Computed values

## MgHg3Te4 (space group P3m1)
hybrid DFT (HSE06) results
average volume per atom: 35.0 A^3/atom

## intermetallic V2Mn3Al (space group Cmmm)
r²SCAN+rVV10 results
remark: doubtful: it includes the strain energy of another functional's geometry
E_f: -0.34 eV/atom

## Al2Ga2P2AsSb (space group Pmm2)
hybrid DFT (HSE06) results
E_f: -0.47 eV/atom

## intermetallic Ag9Li (space group P4/mmm)
SOGGA results
average volume per atom: 16.2 A^3/atom

## La4Te3SeS3 (space group C2)
vdW-DF-cx results
average volume per atom: 32.2 A^3/atom

## Y2ZnFe3 (space group R-3m)
DFT (r2SCAN) results
theoretical E_gap: 0.00 eV

## Zn5Se4Te (space group I-4m2), -1% biaxial strain in the (100) plane
PET-OMAD-S+D3(BJ) (machine-learned potential) results
average volume per atom: 22.4 A^3/atom

## Sn2Zr4CN (space group P-3m1)
DFT-PBEsol results
average volume per atom: 17.2 A^3/atom

## ruthenium zinc aluminum germanide Ru4Zn2AlGe (space group P4/mmm)
DFT-PBEsol results
average volume per atom: 13.2 A^3/atom

## potassium sodium lithium sulfide KNaLi2S2 (space group P4mm)
DFT (r2SCAN) results
E_f: -1.41 eV/atom

## tantalum sulfide Ta3S2 (space group I4/mmm)
DFT (LDA) results
N(E) within ~0.2 eV of E_F: 0.515 states/eV per atom

## KIF2 (space group P6_3/mmc)
DFT (r2SCAN) results
remark: without LO-TO splitting
highest phonon wavenumber at q = 0 (without LO–TO splitting): 468 cm-1

## AlYO3 perovskite, -2.4% biaxial strain in the (001) plane, other dimensions held
DFT (r2SCAN) results
E_strained − E_unstrained: 18.34 meV atom⁻¹
average in-plane stress (tensile positive): -12.65 GPa

## lead tin sulfide Pb3SnS4 (space group R-3m), at 2 GPa
DFT (LDA) results
remark: without LO-TO splitting
highest phonon wavenumber at q = 0 (without LO–TO splitting): 245 cm-1

## chalcopyrite ZnSiAs2 (space group I-42d), at 3 GPa
GW (G0W0@r²SCAN) results
theoretical E_gap: 1.61 eV
observed: ZnSiAs2 (chalcopyrite, I-42d) at ambient pressure: band gap = 1.7 eV (298 K)

## calcium magnesium oxide Ca3MgO (space group Pm-3m)
DFT (r2SCAN) results
average volume per atom: 24.5 A^3/atom